Calculated properties

1. Al2 As3 Bi2 Br3, 2D slab: rVV10 (remark: doubtful) electron affinity χ 4.39 eV
2. TlPbI2Br (P4/mmm): GGA-PBEsol theoretical lowest direct band-gap energy E_dir 1.083 eV